With hybrid DFT (HSE06), we obtain for TaCu₂ (space group #139) a calculated band gap of 0.00 eV.
With hybrid DFT (HSE06), we obtain for InB3N4 (space group Cm) a calculated band gap of 1.49 eV.
With DFT (r2SCAN), we obtain for TaVCo₄Mo₂ (space group #115) a calculated band gap of 0.00 eV.
With HSE06+D3(BJ), we obtain for C₁₄H₂₂Cl₂Cu₂N₄O₂ (space group #2) (under 6 GPa) (remark: doubtful: the cell isn't fully relaxed) a calculated band gap of 1.45 eV.
With DFT (r2SCAN), we obtain for Zn₅Ir₆Al (space group #71) (uniaxially strained by +2% along [100]) a calculated band gap of 0.00 eV.
With HSE12, we obtain for GaSiO₃ (space group #162) ([1-100]–[0001] shear strain: +1.5%) a calculated band gap of 5.87 eV.
With r²SCAN-L, we obtain for LaLuN2 (space group P4/mmm) a calculated band gap of 0.00 eV.
Calculations on HfSn₂Se₆ (space group #12) with hybrid DFT (HSE06) yield a calculated band gap of 0.88 eV.
Calculations on Sc₄PdCu₂Ga (space group #166) ((11-20) biaxial strain, ε = +1%) with MS-B86bl yield a calculated band gap of 0.00 eV.
Calculations on K₃In₂Br₅ (space group #139) ((100) biaxial strain, ε = -1.2%) with evGW@r²SCAN yield a calculated band gap of 3.42 eV.
With HSE06@PBE, we obtain for MgSnO₂ (space group #31) (lattice parameters set to CdSnO₂ values) a calculated band gap of 2.95 eV.
With TM, we obtain for TiCo₄Cu (space group #216) (remark: doubtful) a calculated band gap of 0.00 eV.
With hybrid DFT (HSE06), we obtain for V₂MoS₆ (space group #2) a calculated band gap of 0.00 eV.
With DFT (LDA), we obtain for Nb₆GaSn (space group #200) a calculated band gap of 0.00 eV.
Calculations on SnW3Se8 (space group Imm2) with rev-vdW-DF2 yield a calculated band gap of 0.00 eV.
With hybrid DFT (HSE06), we obtain for Y2C3N6 (space group C2/m) (+2.4% biaxial strain in the (001) plane) a calculated band gap of 3.67 eV.
Calculations on MnTeS₂ (space group #166) with DFT-PBEsol yield a calculated band gap of 0.00 eV.
Calculations on Mn₂Au₃ (space group #139) ((001) biaxial strain, ε = +2%) with PBEsol+DMFT yield a calculated band gap of 0.00 eV.
Calculations on ScInSe₃ (space group #160) with r²SCAN+D3(BJ) yield a calculated band gap of 1.38 eV.
Calculations on MgCu₇S₅Se₃ (space group #156) ((0001) biaxial strain, ε = +1%) with hybrid DFT (HSE06) yield a calculated band gap of 0.00 eV.
With PBEsol+DMFT, we obtain for MnCu₂Zn (space group #123) (ε_biax = -1.5% in the (001) plane, all other strains zero) a calculated band gap of 0.00 eV.
With r²SCAN+SOC, we obtain for VRu₃ (space group #221) a calculated band gap of 0.00 eV.
With hybrid DFT (HSE06), we obtain for TaAg₅ (space group #12) a calculated band gap of 0.00 eV.
Calculations on Li₂Ba₇Sn₂P₁₂O₄₀ (space group #2) with GW (G0W0@r²SCAN) yield a calculated band gap of 6.64 eV.
With MS2, we obtain for Cs2MgSi (space group Cmcm) a calculated band gap of 0.56 eV.
With DFT (LDA), we obtain for C₄H₅BrN₂O (space group #2) a calculated band gap of 3.77 eV.
Calculations on Ti₃NbB₄ (space group #166) with DFT-PBEsol yield a calculated band gap of 0.00 eV.
With hybrid DFT (HSE06), we obtain for cubic SrSnO3 (space group Pm-3m) (-1.5% biaxial strain in the (111) plane) a calculated band gap of 3.40 eV. When unstrained SrSnO3 (orthorhombic, Pnma) is measured, the optical gap is 3.88 eV (powder, UV-Vis reflectance).
Calculations on KTlAu₂I₄ (space group #23) with MN12-SX yield a calculated band gap of 3.37 eV.
Calculations on Ta₄Pd (space group #87) with hybrid DFT (HSE06) yield a calculated band gap of 0.00 eV.
With PBEsol+D3(BJ), we obtain for Sn₄C₂TeSe (space group #187) (under 3 GPa) a calculated band gap of 0.00 eV.
With SCAN, we obtain for MnP-type iridium monosilicide (space group #62) ((001) biaxial strain, ε = +1%) a calculated band gap of 0.00 eV.